| Compound | Case | Functional | Remark | Result |
|---|---|---|---|---|
| ligand redistribution Rh(CH3)F5(g) + Al(CH3)3(g) → Rh(CH3)2F4(g) + Al(CH3)2F(g) | - | transition-state theory with Eckart tunneling on PBE0-D3(BJ)//ωB97X-D3(BJ) | not checked against measurements; in ωB97M-V at 300 °C it's limited by collisions, so only an upper bound; a species has a lower, rearranged form; needs a change of spin, so may be far slower; a far lower saddle may exist; overstated, as the saddle lies below the reactants; the pair may be trapped as a complex; a path in another spin may be far faster; a species is a high-lying quartet, not what would really form | log10 of the high-pressure-limit rate constant (cm³ molecule⁻¹ s⁻¹) at 100 °C on the quartet surface -9.5; log10 of the high-pressure-limit rate constant (cm³ molecule⁻¹ s⁻¹) at 200 °C on the quartet surface -9.5; log10 of the high-pressure-limit rate constant (cm³ molecule⁻¹ s⁻¹) at 300 °C on the quartet surface -9.4; log10 of the high-pressure-limit rate constant (cm³ molecule⁻¹ s⁻¹) at 400 °C on the quartet surface -9.4 |
| ligand redistribution HfCl4(g) + SiF4(g) → HfCl3F(g) + SiClF3(g) | - | transition-state theory with Eckart tunneling on PW6B95-D3(BJ)//ωB97X-D3(BJ) | not checked against measurements; part of the path wasn't followed, so the barrier may be higher | common logarithm of the high-pressure limiting rate coefficient in cm³ molecule⁻¹ s⁻¹ at 100 °C -23.0; common logarithm of the high-pressure limiting rate coefficient in cm³ molecule⁻¹ s⁻¹ at 200 °C -21.1; common logarithm of the high-pressure limiting rate coefficient in cm³ molecule⁻¹ s⁻¹ at 300 °C -19.8; common logarithm of the high-pressure limiting rate coefficient in cm³ molecule⁻¹ s⁻¹ at 400 °C -18.9 |
| gas-phase H2S activation by Rh(CH2CHCH2)(CO) through oxidative addition to yield RhH(CH2CHCH2)(SH)(CO) | - | transition-state theory with Eckart tunneling on PW6B95-D3(BJ)//ωB97X-D3(BJ) | the same calculation in ωB97M-V missed its lab check on rates; in ωB97M-V at 300 °C it's limited by collisions, so only an upper bound; part of the path wasn't followed, so the barrier may be higher; overstated, as the saddle lies below the reactants; may be far slower at low pressure | common logarithm of the high-pressure limiting rate coefficient in cm³ molecule⁻¹ s⁻¹ at 100 °C -9.4; common logarithm of the high-pressure limiting rate coefficient in cm³ molecule⁻¹ s⁻¹ at 200 °C -9.3; common logarithm of the high-pressure limiting rate coefficient in cm³ molecule⁻¹ s⁻¹ at 300 °C -9.3; common logarithm of the high-pressure limiting rate coefficient in cm³ molecule⁻¹ s⁻¹ at 400 °C -9.3 |
| gas-phase reaction WO(CH3O)F3 + CH3OH → WO(CH3O)2F2 + HF | - | transition-state theory with Eckart tunneling on CCSD(T)//ωB97X-D3(BJ) | the same calculation in ωB97M-V missed its lab check on rates; overstated, as the saddle lies below the reactants; its basis overbinds saddles with such heavy atoms, so the barrier is probably too low | common logarithm of the high-pressure limiting rate coefficient in cm³ molecule⁻¹ s⁻¹ at 100 °C -13.6; common logarithm of the high-pressure limiting rate coefficient in cm³ molecule⁻¹ s⁻¹ at 200 °C -13.9; common logarithm of the high-pressure limiting rate coefficient in cm³ molecule⁻¹ s⁻¹ at 300 °C -14.1; common logarithm of the high-pressure limiting rate coefficient in cm³ molecule⁻¹ s⁻¹ at 400 °C -14.2 |
| gas-phase reaction Hf(MeCp)2(CH3)2 + HOSiH2OSiH2OH → Hf(OSiH2OSiH2OH)(MeCp)2(CH3) + CH4 | path: direct proton transfer from the second OH; second reactant: a molecular model of a pair of neighbouring silanols; surface modeled: silica | transition-state theory with Eckart tunneling on PBE0-D3(BJ)//ωB97X-D3(BJ) | not checked against measurements | common logarithm of the high-pressure limiting rate coefficient in cm³ molecule⁻¹ s⁻¹ at 100 °C -19.3; common logarithm of the high-pressure limiting rate coefficient in cm³ molecule⁻¹ s⁻¹ at 200 °C -19.1; common logarithm of the high-pressure limiting rate coefficient in cm³ molecule⁻¹ s⁻¹ at 300 °C -18.9; common logarithm of the high-pressure limiting rate coefficient in cm³ molecule⁻¹ s⁻¹ at 400 °C -18.7 |
| abstraction reaction ScCl3 + GeH3 → ScCl2 + GeH3Cl in the gas phase | - | transition-state theory with Eckart tunneling on r²SCAN-D4//ωB97X-D3(BJ) | not checked against measurements; in ωB97M-V at 300 °C it's limited by the products' separation, so only an upper bound; overstated, as the saddle lies below the reactants | common logarithm of the high-pressure limiting rate coefficient in cm³ molecule⁻¹ s⁻¹ at 100 °C -25.2; common logarithm of the high-pressure limiting rate coefficient in cm³ molecule⁻¹ s⁻¹ at 200 °C -22.0; common logarithm of the high-pressure limiting rate coefficient in cm³ molecule⁻¹ s⁻¹ at 300 °C -19.8; common logarithm of the high-pressure limiting rate coefficient in cm³ molecule⁻¹ s⁻¹ at 400 °C -18.3 |
| the gas-phase protolysis MoO2Cl2 + CH3C(O)OH → MoO2(CH3C(O)O)Cl + HCl | - | transition-state theory with Eckart tunneling on ωB97M-V//ωB97X-D3(BJ) | this method missed its lab check on rates | common logarithm of the high-pressure limiting rate coefficient in cm³ molecule⁻¹ s⁻¹ at 100 °C -17.8; common logarithm of the high-pressure limiting rate coefficient in cm³ molecule⁻¹ s⁻¹ at 200 °C -17.2; common logarithm of the high-pressure limiting rate coefficient in cm³ molecule⁻¹ s⁻¹ at 300 °C -16.8; common logarithm of the high-pressure limiting rate coefficient in cm³ molecule⁻¹ s⁻¹ at 400 °C -16.5 |
| gas-phase abstraction Ir(ethylcyclopentadienyl)(CO)2 + OH → Ir(cyclo[C(CH2CH2)CHCHCHCH])(CO)2 + H2O | - | transition-state theory with Eckart tunneling on PW6B95-D3(BJ)//ωB97X-D3(BJ) | not checked against measurements | common logarithm of the high-pressure limiting rate coefficient in cm³ molecule⁻¹ s⁻¹ at 100 °C -12.0; common logarithm of the high-pressure limiting rate coefficient in cm³ molecule⁻¹ s⁻¹ at 200 °C -12.2; common logarithm of the high-pressure limiting rate coefficient in cm³ molecule⁻¹ s⁻¹ at 300 °C -12.4; common logarithm of the high-pressure limiting rate coefficient in cm³ molecule⁻¹ s⁻¹ at 400 °C -12.5 |